| Compound | Space group | Case | Theory | Remark | Result |
|---|---|---|---|---|---|
| unsupported (10-10)-oriented slab of 4 cation layers from the P-3m1 hexagonal polymorph of La2O3 | - | planes indexed in a 3.9 × 3.9 × 6.1 Å lattice, (2×1) surface mesh, loading of 5 H2O/48 Å² on each face | one-shot HSE06 on r2SCAN+rVV10 orbitals and geometries | this method missed its lab check; sensitive to the arrangement of H; the k-mesh can miss a band edge | bulk-referenced ionization potential (average of the two surfaces) 6.23 eV |
| Zn4SeS3 | P-43m | As on S's site, an ordered alloy | DD-RSH-CAM | this method missed its lab check | trap level Et − Ev (+2/+1) 0.41 eV; trap depth Ec − Et (+2/+1) 3.29 eV; trap level Et − Ev (+1/0) 0.84 eV; trap depth Ec − Et (+1/0) 2.86 eV; trap level Et − Ev (0/-1) 1.44 eV; trap depth Ec − Et (0/-1) 2.27 eV |
| alpha-alumina | - | interstitial iron atom, q = +1, S = 3/2, without phonon–carrier scattering, n_def = 1×10²⁰ cm⁻³ | PBEsol (partly with r2SCAN force constants) + T-matrix and Boltzmann transport | the same calculation in r2SCAN missed its lab check on dopants that give free carriers; the defect's scattering is probably a little low; leaves out scattering by the defect's spin or reorientation; sensitive to a small gap between the defect's levels | 300 K lattice thermal conductivity k⊥c 25.9 W/m-K; κph(300 K) along c 26.7 W/m-K |
| Ag in place of Cu at a Σ5 symmetric tilt grain boundary in FCC Cu (boundary plane (210), tilt axis [001]) | - | uniaxial tensile strain along the GB normal at 0 K with fixed transverse dimensions, one silver atom per 0.14 nm² of GB, bicrystal of 30 sites, 3.6 Å wide at its narrowest, 12 Å between GBs | r²SCAN | not checked against measurements; usually a few % past an instability | ideal tensile strength (maximum normal stress) 15.7 GPa |
| clean Rh(111) | - | surface Rh atom (bonded to 9 Rh, and to Cl and Mo of the adsorbate; 0.2 Å above the adsorbate-free surface's top heavy atom; one of 2 alike) beside intact adsorbed MoCl5, adsorbed at an areal density of 1.01/nm² | r2SCAN ΔSCF on r2SCAN+rVV10 geometries | its lab check passed, but had no case like this; includes a rearrangement of the slab | EB(Rh 3d5/2) (EF = 0, calibrated to one experimental line) 307.06 eV; XPS chemical shift of Rh 3d5/2 from the substrate component -0.16 eV; Rh 3d5/2 core-level shift excluding final-state screening, relative to the same line of the substrate -0.27 eV; final-state term of ΔEB(Rh 3d5/2) relative to the substrate peak 0.11 eV |
| La_Ru in a-Ru46W28N26 | - | sample mean, one value per site | r²SCAN | a learned potential made the glass | QB(La) 1.29 e; atomic volume of La from Bader analysis 17.6 Å³; La magnetic moment 0 Bohr magnetons; separation of the lanthanum atom from its closest neighbor 2.40 Å |
| α-tellurium dioxide | - | interstitial zinc atom | r²SCAN | - | QTAIM charge of the Zn atom with the defect in the -2 charge state 1.16 e |
| amorphous indium-gallium oxide (1:1 In:Ga) | - | H atom (of a hydroxyl; nearest O at 0.987 and 1.76 Å; its O has Ga at 1.92 Å (which has 4 O), In at 2.15 Å (4 O)) at an O vacancy holding two H (charge +2; as one H on metal and a hydroxyl; the missing O was bonded to 3 In and 1 Ga; nearest metals In at 2.0 Å, In at 2.2 Å, Ga at 2.4 Å, In at 2.8 Å and In at 3.8 Å) | r²SCAN | such values missed their lab check, which had only other elements; a learned potential made the glass | ²H NMR quadrupolar coupling parameter C_Q 0.222 MHz; EFG tensor asymmetry 0.11 |
| Rh atom dissolved interstitially in amorphous Ta2O5 | - | most stable site in each amorphous cell, cell-averaged | PBEsol on r2SCAN geometries | not checked against measurements; a learned potential made the glass | trap level Et − Ev (+3/+1) 1.65 eV; trap level Et − Ev (+1/-1) 2.34 eV |
| gaseous WCl5(py)⁻ | - | triplet, anion of: pentachloro(pyridine)tungsten | B2GP-PLYP-D3(BJ)//ωB97X-D3(BJ) | the singlet is spin-contaminated, so the true gap is probably about twice this | singlet–triplet splitting ΔEST (singlet minus triplet, no ZPE) 0.31 eV |
| acidic hydrolysis of Si(SiH3)3–Br (a cluster model for Si after halogen-based etching) at its Si–Br bond by H3O⁺ in water | - | 4 extra explicit H2O, [etchant] = 1 M, associative pathway | LC-ωPBE-D3(BJ)/SMD//B3LYP-D4 | this method missed its lab check; rough, as its top isn't a saddle; probably too high, as the hydronium must stay beside the bond | Gibbs energy of activation at 25 °C taken as the largest increase from the reactants or any preceding minimum 48.9 kJ mol⁻¹; log₁₀(k_TST/s⁻¹) per bond (25 °C, [etchant] = 1 M) 4.2 |
| MoP | P-6m2 | In migration by the vacancy mechanism, on Mo's site, paired with a vacancy of Mo | r²SCAN | not checked against measurements; a structure wasn't relaxed in its final electronic state; a saddle isn't fully relaxed; activation energies built on it missed their lab check | migration barrier within the (001) plane 3.92 eV; Em (3D), upper bound 4.89 eV; highest saddle-point energy for solute jumps, relative to the most stable solute–vacancy pair 0.56 eV |
| the reaction SiHCl3* → SiHCl2* + Cl* on Si-terminated CoSi2(111) precovered with 0.7 iPr-dad per nm² | - | 1.49 nm² cell, iPr-dad: 1,4-diisopropyl-1,4-diazabutadiene | optB88-vdW//rev-vdW-DF2 | the same calculation in rev-vdW-DF2 missed its lab check on clean surfaces' barriers; the clean surface's cell may differ in width | transition-state energy relative to that on the clean surface, both referenced to the gas phase -0.49 eV |
| amorphous phase of In-Ga-Zn-O with 5:1:3 cation stoichiometry | - | O atom (bonded to 2 In and 2 Zn; to 1 In and 2 Zn without the defect; 2.61 Å from the defect) at an O vacancy with one H 3.7 Å away (charge +1; as H on metal; the missing O was bonded to 3 In and 1 Zn; the metals nearest to the vacant site are Zn at 1.6 Å, In at 2.1 Å, In at 2.6 Å, Zn at 3.0 Å and In at 3.0 Å) | r²SCAN | not checked against measurements; a learned potential made the glass; without the cell's charged background, about 0.2 eV higher per unit of positive charge; with the core hole its sign may differ | initial-state O 1s binding energy relative to the average for oxygen in the defect-free film -0.18 eV; initial-state O 1s core-level binding energy shift relative to the same atom in the defect-free structure 0.17 eV |
| amorphous Hf0.5Zr0.5O2/amorphous SiO2 heterostructure | - | O atom (bonded to 3 Zr at 2.02 to 2.09 Å; 2.3 Å from the defect's centre; 5.2 Å into the amorphous Hf0.5Zr0.5O2 from the interface) at an O vacancy (charge 0; 5.6 Å into the amorphous Hf0.5Zr0.5O2 from the interface) in a stack | HSE06 ΔSCF | atoms' shifts narrowly missed their lab check; one small model of the interface; includes a wider rearrangement of the stack | O 1s binding energy shift relative to the average inside the defect-free amorphous Hf0.5Zr0.5O2 -0.06 eV |
| bare W(110) | - | ordered monolayer of the thiol C6HF5S (R-SH → RS* + ½ H2, R = pentafluorophenyl), 2.83 molecules per nm², 1 per cell | optB88-vdW on rev-vdW-DF2 geometries | not checked against measurements; a packing with broken molecules is lower, so the layer may not last | SAM formation energy per molecule vs the unfunctionalized surface and gas-phase precursor (negative if exothermic) -2.73 eV |
| wurtzite CdSe (P63mc) with Br on 6.25% of the Se sites (1.1×10²¹ cm⁻³) | - | periodic array of neutral dopants, at the undoped r2SCAN+rVV10 lattice, no spin-orbit coupling | HSE06 on r2SCAN geometries | this method missed its lab check | theoretical doped-minus-undoped band gap difference using the host-like band edges -0.136 eV |
| the gas-phase ligand exchange Ta(CH3)2F3 + Al(CH3)3 → Ta(CH3)3F2 + Al(CH3)2F | - | - | ωB97X-D3(BJ) | - | length of the reacting Ta–F bond in the first reactant 1.89 Å; first-reactant Mayer bond order for the Ta–F bond that undergoes reaction 1.02; q_Hirshfeld(Ta) in the first reactant 0.86 e; d(Al–C) of the reacting bond in the second reactant 1.96 Å; Al-C Mayer BO (reacting bond, reactant 2) 1.05; Hirshfeld charge on Al in the second reactant 0.59 e |
| uncharged 180° domain wall in an NbOI2-type monolayer of NbOClBr (Cl above, Br below) | - | started between two pairs of chains, two walls per 2 cells | r2SCAN+rVV10 | not checked against measurements; the wall may be at a saddle, and functionals differ widely | domain wall formation energy (< 0 when stripe domains are lower in energy) 0.13 meV/Å; maximum polar displacement between domain walls normalized to the single-domain value 0.99 |
| the reaction MoOCl4* → MoCl4* + O* on Si-terminated Mo3Si(110) precovered with 8.9 Si per nm² | - | 1.35 nm² cell | optB88-vdW//rev-vdW-DF2 | the same calculation in rev-vdW-DF2 missed its lab check on clean surfaces' barriers; an adsorbed state may be short-lived; it may split as it lands; the surface itself rearranges; only an estimate, as no saddle converged | ETS − EIS, with the adsorbed reactant as initial state 1.35 eV |
| hydrogenated amorphous carbon (a-C:H) with 36% H (modelled as C96H54) | - | reaction C=C + HBr → C(Br)-CH of one molecule with one C=C bond, at one 1.37 Å bond picked for a low product, with the attacked C bonded to 1 H and 2 C, and the double bond's other C to 3 C at angles of 108° and 127° to the bond | PBE0-D3(BJ) on r2SCAN+rVV10 geometries | the glass is a bond-switching model | theoretical HOMO–LUMO gap at Γ of the initial molecule-free cell 3.67 eV; theoretical Γ-point band gap of the product supercell 3.60 eV |
| TiN/Al0.67Sc0.33N/TiN stack in short circuit ((0001)-oriented wurtzite film, Ti-terminated (111) electrodes) | - | 8 cation planes thick, ordered alloy with zigzag chains of the rarer cation, rock-salt TiN strained to fit the film, abrupt single-domain model, with 1/3 H added for each outermost cation at its top interface, polarized toward the top interface | PBEsol on r2SCAN+rVV10 geometries | the same calculation in HSE06 missed its lab check; the electrode is strained by up to 5.6% | Φn (P pointing away from the interface) 0.54 eV; electron injection barrier at the electrode to which the polarization points 1.24 eV; p-type Schottky barrier with polarisation pointing away from the interface 2.35 eV; Φp (P pointing toward the interface) 1.65 eV |
| tantalum (Ta) | Im-3m | phosphorus hopping between interstitial positions | RPBE + harmonic transition-state theory on rescaled r2SCAN geometries and vibrations | not checked against measurements; most of the impurity would be trapped at vacancies, so a measured diffusivity would be lower | log₁₀[D(100 °C)/(m² s⁻¹)] -18.8; log₁₀[D(400 °C)/(m² s⁻¹)] -13.2; log₁₀[D(800 °C)/(m² s⁻¹)] -10.5; diffusion activation energy Q (from the slope of the Arrhenius plot at 400 °C) 0.94 eV; base-10 logarithm of the Arrhenius prefactor for diffusion in m²/s at 400 °C -6.1 |
| amorphous gallium-zinc oxide (2:1 Ga:Zn) | - | Zn atom (bonded to 4 O at 1.90 to 2.15 Å), quenched structure 3, no defects | r²SCAN | such values missed their lab check; a learned potential made the glass; the sign means little, as η is near 1 | electric quadrupole interaction constant C_Q(⁶⁷Zn) 21.0 MHz; EFG tensor asymmetry 0.90 |